First-principles data

According to r2SCAN+rVV10, amorphous Si3N4 with 4.3 F and 4.3 NH per nm² (remark: one small patch, and a learned potential made the glass; the surface is metastable, as it has a lower form; a thin slab's edges, which may be those of its other face) has a valence band maximum relative to the vacuum level of -6.22 eV and a conduction band minimum relative to the vacuum level of -2.17 eV.